Calculated properties

interstitial H at the coincidence interface of Si-terminated CoSi2(111) with Si-terminated 3C-SiC(111), one solute atom per 1.10 nm², matched at 9:13 surface cells, rotated by 13.9°, SiC strained by 1.5% and 1.5% / RPBE (remark: the same calculation in r2SCAN missed its lab check; an idealized interface, with no sites tried inside the SiC) / change in ideal work of separation per segregant atom, Rice-Wang thermodynamic model, segregant on the CoSi2 fracture surface (negative if embrittling) -0.27 eV
P substituting for Ru at the coincidence interface of RuAl(110) with Ta-terminated WC-type TaN(0001), one solute atom per 1.51 nm², matched at 6:10 surface cells, rotated by 24.7°, TaN strained by 1.6% and -0.5% / r2SCAN meta-GGA (remark: this method missed its lab check; an idealized interface, with no sites tried inside the TaN; a lower, rearranged form isn't counted; its electronic state is unsure; the host has moments that may be an artifact; the conductor would break within itself first) / change in ideal work of separation per segregant atom, Rice-Wang thermodynamic model, segregant on the RuAl fracture surface (negative if embrittling) -1.27 eV / W_sep(segregated) − W_sep(clean) per unit area, solute on the RuAl fracture surface -0.13 J m-2
Si-site B at the symmetric tilt grain boundary with (112) boundary plane and [1-10] tilt axis in C11b WSi2, one solute atom per 0.82 nm² / DFT (PBEsol) (remark: not checked against measurements) / effect of solute on work of separation, per solute atom, Rice-Wang (positive = cohesion-enhancing, negative = embrittling), ground-state solute site on either fracture surface 1.22 eV
Ag at the symmetric [1-210] tilt grain boundary with (10-12) boundary plane in hcp Ru, one solute atom per 0.69 nm² / DFT (PBEsol) (remark: only its sign in r2SCAN was checked against measurements) / effect of solute on work of separation, per solute atom, Rice-Wang (positive = cohesion-enhancing, negative = embrittling), ground-state solute site on either fracture surface -1.84 eV